Within r2SCAN+rVV10 with HSE06 band edges, As vacancy in Cd2GeSiAs4 (I-4) (in the growth that favours it most) is found to have a formation energy (E<sub>F</sub> = E<sub>g</sub>/2) of 1.88 eV.

A V<sub>Sm</sub> center in cubic Sm<sub>3</sub>Au<sub>3</sub>Bi<sub>4</sub> (#220) (at the chemical potential limit most favorable to the defect) was studied in r2SCAN+rVV10 with HSE06 band edges, where its formation energy (E<sub>F</sub> = E<sub>g</sub>/2) equals 1.68 eV.

Within r2SCAN+rVV10 with HSE06 band edges, a Cd<sub>i</sub> center in tetragonal ordered Hg<sub>0.25</sub>Cd<sub>0.75</sub>Te (#115) (at the chemical potential limit most favorable to the defect) is found to have a formation energy (E<sub>F</sub> = E<sub>g</sub>/2) of 1.24 eV.

Within r2SCAN+rVV10 with HSE06 band edges, Se vacancy in Rb2CuTaSe4 (Fddd) (in the growth that favours it most) (remark: further charges may be stable) is found to have a formation energy (E<sub>F</sub> = E<sub>g</sub>/2) of 2.47 eV.